Simulation summary

orthorhombic Si2CGe in Pmm2, neutral Ge monovacancy (site 2 of 3), 48-atom host supercell | DFT (LDA) | near-Fermi-level density of states (DOS, window half-width ≈ 0.4 eV): 0.127 states/eV per atom
monoclinic Ag5Au7 in C2/m, Pb replacing Ag (next to 5 Ag and 7 Au), site fraction 1/15 | DFT-r2SCAN | near-Fermi-level density of states (DOS, window half-width ≈ 0.4 eV): 0.262 states/eV per atom
triclinic Sc6As3PS2 in P-1, Se replacing S, site fraction 1/6 | mBEEF | near-Fermi-level density of states (DOS, window half-width ≈ 0.4 eV): 0.300 states/eV per atom
Au3In4Bi3 in P3m1 | HISS | near-Fermi-level density of states (DOS, window half-width ≈ 0.4 eV): 0.333 states/eV per atom
monoclinic Ga3InN2As2 in Pm | HSEsol | near-Fermi-level density of states (DOS, window half-width ≈ 0.4 eV): 0.067 states/eV per atom
rhombohedral Ru2BiScO6 in R3 | BEEF-vdW (remark: doubtful: the average over energy may be far from the value at the Fermi level itself, and can even change the other way) | near-Fermi-level density of states (DOS, window half-width ≈ 0.4 eV): 0.690 states/eV per atom
AuAg14Bi in Amm2, neutral Ag vacancy (site 2 of 7), 32-atom cell | DFT-r2SCAN | near-Fermi-level density of states (DOS, window half-width ≈ 0.4 eV): 0.289 states/eV per atom
monoclinic AgSrBaB2S6 in Cm | r2SCAN+D3(BJ) | near-Fermi-level density of states (DOS, window half-width ≈ 0.4 eV): 0.130 states/eV per atom
trigonal Fe2Si in P-3m1 | DFT (LDA) | near-Fermi-level density of states (DOS, window half-width ≈ 0.4 eV): 0.801 states/eV per atom | spin polarization near the Fermi level: 7.47 % | maximum spin magnetic moment on a single atom: 2.377 Bohr magnetons
tetragonal Ir4TaCa2Si3 in P-4m2, neutral Si monovacancy (4-fold site), 30-atom host supercell | TM | near-Fermi-level density of states (DOS, window half-width ≈ 0.4 eV): 0.439 states/eV per atom
trigonal In9Ag3Ni2Pd in P3m1 | BEEF-vdW | near-Fermi-level density of states (DOS, window half-width ≈ 0.4 eV): 0.367 states/eV per atom
Chevrel phase Mo6CaS8, Se replacing S (next to 1 Ca and 3 Mo), site fraction 1/16 | DFT (LDA) | near-Fermi-level density of states (DOS, window half-width ≈ 0.4 eV): 0.531 states/eV per atom